[DFT-r2SCAN] sapphire (aluminium oxide), Ir at an interstitial site, q = +1 (remark: such values missed their lab check, which had only other elements): initial-state Al 2p binding-energy shift from the perfect crystal (one atom 2.2 Å from the defect's centre) = 0.02 eV, initial-state Al 2p binding-energy shift from the perfect crystal (one atom 2.4 Å from the defect's centre) = 0.67 eV, initial-state Al 2p binding-energy shift from the perfect crystal (mean over 2 atoms 2.7 Å from the defect's centre) = 0.45 eV, initial-state Al 2p binding-energy shift from the perfect crystal (one atom 2.8 Å from the defect's centre) = 0.41 eV, initial-state Al 2p binding-energy shift from the perfect crystal (one atom 2.9 Å from the defect's centre) = 0.49 eV, initial-state Al 2p binding-energy shift from the perfect crystal (one atom 3.0 Å from the defect's centre) = 0.52 eV